Computed values

compound	symmetry	system	method	remark	result
isolated system of one neutral neon atom and one neutral titanium atom	-	zero of energy at infinitely separated atoms, lowest electronic state obtained	scalar-relativistic CCSD(T)	not checked against measurements	interaction potential at an internuclear distance of 0.125 Å 10905.2 eV; interaction potential at an internuclear distance of 0.15 Å 7949.8 eV; interaction potential at an internuclear distance of 0.2 Å 4573.1 eV; interaction potential at an internuclear distance of 0.25 Å 2850.5 eV; interaction potential at an internuclear distance of 0.3 Å 1906.2 eV; interaction potential at an internuclear distance of 0.35 Å 1350.4 eV
C2H2* → 2 CH* on Si-precovered Ir(111) (16.5 Si/nm²)	-	A = 1.03 nm²	harmonic transition-state theory on r2SCAN+rVV10//rev-vdW-DF2	the same calculation in rev-vdW-DF2 missed its lab check on clean surfaces' barriers; the surface itself rearranges; the layer has a lower arrangement that the search missed; the layer is metastable	log10 of the forward rate coefficient in s⁻¹ at 200 °C -6.6; log10 of the forward rate coefficient in s⁻¹ at 300 °C -3.1; log10 of the forward rate coefficient in s⁻¹ at 400 °C -0.6
CoCp2 adsorbed on β-Si3N4(0001) with 6.0 F and 6.0 NH per nm²	-	coverage 0.67 per nm², intact	rev-vdW-DF2//r2SCAN+rVV10	not checked against measurements	adsorption energy (negative if bound) -0.41 eV
substitutional Sn on an In site with added H near the amorphous HfO2/amorphous In2O3 interface	-	distance from interface 1 into the amorphous In2O3: 3.0 Å	TASK	one site in one model; the glass itself may hold the carrier; includes a wider rearrangement of the stack; the same calculation in HSE06 missed its lab check	ε(+4/+2) − E_VBM, a-In2O3 0.50 eV
P21/c phase of HfO2	-	on a (011) polar-phase template at +3% epitaxial strain, each phase in its own minimum-energy orientation	r²SCAN	not checked against measurements	calculated E_gap 4.6 eV
the gas-phase dissociative electron attachment e⁻ + i-C3F7I → CF3CICF3 + F⁻	-	parent molecule: heptafluoro-2-iodopropane	PBE0-D3(BJ)//ωB97X-D3(BJ)	not checked against measurements	minimum energy thermochemically required for the reaction at 0 K 1.03 eV
C2H2* -> CHC* + H* on γ-TiAl(110) with Al termination	-	-	harmonic transition-state theory on rev-vdW-DF2	this method missed its lab check on barriers	log10 of the forward rate coefficient in s⁻¹ at 200 °C 9.0; log10 of the forward rate coefficient in s⁻¹ at 300 °C 9.8; log10 of the forward rate coefficient in s⁻¹ at 400 °C 10.3; 300 °C reverse rate constant per site at unit coverages, log10(k/s⁻¹) 6.0; log10 γ at 300 °C, γ = reaction probability per gas-surface collision 0.0
bare TiN(100)	-	ordered monolayer of the phosphonic acid C6H7O3P (R-PO(OH)2 → RPO3H* + ½ H2, R = phenyl), 3.2 molecules per nm², 2 per cell	r2SCAN+rVV10 on rev-vdW-DF2 geometries	this kind of calculation missed its lab check; such changes were mostly too negative	work function shift ΔΦ on coating -0.15 eV
(2×2)-O/Ru(0001) (0.25 ML, hcp hollow)	-	C atom (bonded to 2 F and C, and to O of the surface) of intact adsorbed hexafluorobutadiene, adsorbate coverage of 0.99 per nm²	PBEsol ΔSCF on r2SCAN+rVV10 geometries	its lab check passed, but had no case like this; at best metastable, as a reacted form is lower; a bond of the surface opens	C 1s XPS peak position on a Fermi-referenced binding-energy scale calibrated with one measured line 289.81 eV
zinc-blende Si0.5Ge0.5	F-43m, cubic	H interstitial next to a Sn atom occupying a Ge lattice site, an ordered alloy, charge -1, C3v symmetry, local vibrational mode: the 3rd highest of 4, mostly of atoms other than the defect's H, degenerate	HSE06 at r2SCAN's lattice	the cell may be too small	harmonic vibrational frequency (64-site supercell, single k-point) 434 cm⁻¹
H-passivated 4H-SiC(000-1)	-	reaction SiHCl(g) + H* → SiH2Cl* (insertion in a surface bond) at a surface C atom, surface supercell of 0.98 nm²	transition-state theory on ωB97M-V//r2SCAN+rVV10	not checked against measurements	log10(rate/s⁻¹) per free site from the gas at 1 Torr, 1100 °C -1.3; log10(rate/s⁻¹) per free site from the gas at 1 Torr, 1350 °C -0.7; log10(rate/s⁻¹) per free site from the gas at 1 Torr, 1600 °C -0.2
SnO2 (P42/mnm) heavily doped with Sb to 1.7×10²¹ cm⁻³ (6.25% substitution of Sn)	-	without spin-orbit coupling, periodic arrangement of neutral dopant atoms, undoped bulk r2SCAN cell dimensions	r²SCAN	not checked against measurements	electron–dopant scattering potential (rms matrix element × cell volume) for states 0.82 Å⁻¹ apart and 1.90 eV from the band edge 92 eV Å³
polar Pca21 ZrO2 containing 6.25 La atoms per 100 cation sites and 1.56 compensating vacancies per 100 O sites (dopants successively filling adjacent cation sheets normal to [001])	-	stress-free Zr30La2O63 cell, monodomain, 1 = long axis, 3 = polarization direction with fluorite as the nonpolar reference	r²SCAN	not checked against measurements	piezoelectric coefficient e33 -1.62 C m⁻²; piezoelectric coefficient e31 -1.83 C m⁻²; piezoelectric coefficient e32 -2.24 C m⁻²; piezoelectric coefficient e15 -0.26 C m⁻²; piezoelectric coefficient e24 0.74 C m⁻²
gaseous V(NH2)2	-	name: diamidovanadium	PBE0-D3(BJ)//ωB97X-D3(BJ)	not checked against measurements; a ground state's spin is unsure; the ion may have a lower form	adiabatic electron affinity (AEA) 0.34 eV; vertical detachment energy of the anion 0.76 eV
nitrogen vacancy near the interface of (0001)-oriented Al0.25Ga0.75N with Al2O3	-	Al0.25Ga0.75N side of interface 1, 4.0 Å in, Ga face (0001) against Al2O3, bonded to 2 Al + 2 Ga	HSE	one site in one model; this method missed its lab check	A_iso(69Ga) of the atom with the highest spin population, q = +2 107.4 MHz
c-indium oxide	-	Sb atom occupying an In lattice site, q = +2, In site (6 × O, 2.18 Å)	r²SCAN	such values missed their lab check	initial-state O 1s core-level binding-energy shift relative to the perfect crystal, averaged over 6 atoms 2.0 Å from the defect center 1.35 eV
fcc Rh Σ5 (310)[001] symmetric tilt grain boundary with Ti segregant	-	solute in place of Rh, solute density per area 4.38 nm⁻²	r2SCAN + Landauer transport	this method missed its lab check on pure metals' clean boundaries; may not be converged	impurity-induced excess boundary resistance (resistance × area) 0.14 fΩ m²; areal resistance 0.664 fΩ m²; average probability of electron reflection 61.1 %; ballistic Landauer conductance per unit area 0.9196 ×10¹⁵ S/m²
gas-phase ion-pair formation e⁻ + ZrCpH → ZrH⁺ + Cp⁻ + e⁻	-	-	ωB97M-V//ωB97X-D3(BJ)	not checked against measurements	minimum energy thermochemically required for the reaction at 0 K 9.37 eV
the aqueous cleavage of the Ge-O bond of Ge(OH)3-OGe(OH)3 (a cluster model of GeO2) by acid hydrolysis with H3O⁺	-	3 further explicit waters, etchant at 1 mol/L, an alternative to the lowest path found, associative path	ωB97M-V/SMD//B3LYP-D4	this method missed its lab check; probably too high, as the hydronium must stay beside the bond	Gibbs free energy of activation ΔG‡ at 25 °C for the greatest climb from the reactants or any previously reached minimum 55.4 kJ mol⁻¹
the gas-phase dissociative ionization e⁻ + SnH3(NMe2) → SnH2(NMe2)⁺ + H + 2 e⁻	-	-	r2SCAN-D4//ωB97X-D3(BJ)	not checked against measurements	minimum energy thermochemically required for the reaction at 0 K 9.54 eV
gas-phase dissociation SiMe(OEt)2 → Si(OEt)2 + CH3	-	-	r2SCAN-D4//ωB97X-D3(BJ)	not checked against measurements	bond dissociation energy D_0 1.80 eV
Ru(PF3)2* dissociation to Ru(PF3)* + PF3* on RuAl(100)-Al	-	-	harmonic transition-state theory on optB88-vdW//rev-vdW-DF2	the same calculation in rev-vdW-DF2 missed its lab check on barriers; an adsorbate has partly split	300 °C reverse rate constant per site at unit coverages, log10(k/s⁻¹) -0.8
amorphous Al2O3 on amorphous InGaZnO4	-	Cu on Ga's site with added H (charge 0; spin moment 1 μB; 1.6 Å into the amorphous InGaZnO4 from the interface; nearest its centre are O at 1.0 Å, H at 1.3 Å and Cu at 1.3 Å) in a stack	PBEsol on HSE06 geometries	atoms' shifts narrowly missed their lab check; one small model of the interface	initial-state Al 2p binding energy shift due to the defect, for a single atom 2.8 Å from the defect centre 0.23 eV; initial-state O 1s binding energy shift due to the defect, for a single atom 2.9 Å from the defect centre -0.05 eV; initial-state O 1s binding energy shift due to the defect, for a single atom 3.0 Å from the defect centre -0.11 eV; initial-state In 3d binding energy shift due to the defect, for a single atom 3.1 Å from the defect centre -0.05 eV; initial-state O 1s binding energy shift due to the defect, for a single atom 3.1 Å from the defect centre 0.01 eV; initial-state Ga 2p binding energy shift due to the defect, for a single atom 3.1 Å from the defect centre -0.17 eV
Mo_1 on Cu(110)	-	-	GGA-PBEsol	the same calculation in r2SCAN+rVV10 missed its lab check on barriers; the adatom is metastable, as it's lower once it enters or rearranges the surface; functionals disagree on its spin	minimum activation energy for surface diffusion by hopping 0.183 eV; second-lowest directional hopping barrier for surface diffusion 1.656 eV; E_a for exchange with a surface atom 0.161 eV